| crystal | symmetry | functional | remark | formation energy per atom [eV per atom] |
|---|---|---|---|---|
| Al$_2$Ga$_2$AsSb$_3$ | Pm | DFT (PBEsol) | - | -0.2 |
| BiSbSTe$_2$ | R3m | PET-OMAD-S+D3(BJ) (machine-learned potential) | - | -0.2 |
| Sn$_2$HfGeO$_8$ | Pmmm | MACE-MPA-0 (machine-learned potential) | - | -2.2 |
| TaAsP | C2/m | MACE-MPA-0 (machine-learned potential) | - | -0.5 |
| Cd$_3$F$_2$Br$_3$Cl | Fmm2 | SevenNet-0 (machine-learned potential) | - | -1.3 |
| ScSbSe$_2$Te | R3m | optB88-vdW | - | -0.9 |
| GaAl$_3$As$_2$Sb$_2$ | Pm | DFT (PBEsol) | - | -0.2 |
| nickel platinum arsenide Ni$_3$PtAs$_8$ | R$\bar{3}$ | DFT (PBEsol) | - | -0.3 |
| potassium sodium indium telluride KNa$_3$In$_4$Te$_8$ | P422 | DFT (r2SCAN) | - | -0.8 |
| cubic Ti$_2$MnO$_4$ | - | DFT (PBEsol) | - | -2.6 |
| rosiaite (lead metaantimonate) | - | DFT (PBEsol) | doubtful: it includes the strain energy of another functional's geometry | -1.5 |
| molybdenum iron cobalt boride Mo$_3$Fe$_2$CoB$_3$ | Amm2 | MACE-MPA-0 (machine-learned potential) | - | -0.4 |
| MoV4Si3 | I4/mcm | DFT (r2SCAN) | - | -0.5 |
| CaSrSTe | R3m | SevenNet-0 (machine-learned potential) | - | -1.9 |
| HfSiS | P4/nmm | DFT (r2SCAN) | doubtful: it includes the strain energy of another functional's geometry | -1.3 |
| GaIn3O6 | R3 | MACE-MPA-0 (machine-learned potential) | - | -1.8 |